Simulation summary

| Compound | Space group | System | Method | Remark | Result |
|---|---|---|---|---|---|
| Mn2CoAu | P4/mmm | (110) surface, 8.4 Å film | PBEsol | not the ground state | surface energy 1.87 J/m2 |
| Si2CGe | P3m1 | As substituting for Ge, 1 in 9 | PBE | - | substitution energy 0.07 eV |
| epsilon-tantalum(III) nitride | P6̄2m, No. 189 | (101̄0)-oriented surface, t_film = 6.0 Å | PBE | - | surface energy 3.26 J/m2 |
| ordered SnS₁.₅Te₀.₅ | P3m1, No. 156 | neutral S-on-Sn antisite defect (SSn) (next to 6 S), 24-site supercell | PBE+D3(BJ) | - | density of states within about 0.4 eV of the Fermi level 0.285 states/eV per atom |
| In4NPAs2 | R3m | - | PBEsol | - | formation energy 0.01 eV/atom |
| CsLiTeO₄ | I4̄, No. 82 | - | PBE+D3(BJ) | doubtful: it includes the strain energy of another functional's geometry | formation energy -1.26 eV/atom |
| ZrTa₃C₄ | P2₁/m, No. 11 | neutral Ta monovacancy (VTa) (site 2 of 3), 32-atom cell, chemical potentials of the pure elements | MACE-MPA-0 (machine-learned potential) | - | formation energy 4.94 eV |
| PbCdTe₂ | R3̄m, No. 166 | (112̄0)-oriented surface, t_film = 8.8 Å | PBEsol | - | ionization energy 4.74 eV |
| In₄Al₂As₃Sb₃ | P3m1, No. 156 | neutral Sb-on-In antisite defect (SbIn) (site 1 of 4), 36-site supercell | PBEsol | - | mean outward shift of the defect site's first shell of neighbours 0.117 Å; largest shift of a host atom 0.132 Å |
| sulfur(VI) oxide (SO₃) | R3̄c, No. 167 | - | PBE0@PBE | - | calculated band gap 3.76 eV |
| CaNi₂Si₂ | I4/mmm, No. 139 | (100)-oriented surface, t_film = 8.0 Å | PBE | - | surface energy 1.35 J/m2 |
| α-Bi₂SeO₅ | - | neutral Bi monovacancy (VBi) (site 2 of 3), 32-site supercell | r2SCAN+D3(BJ) | - | net spin moment of the cell 1 μB; largest spin moment on one atom 0.638 μB |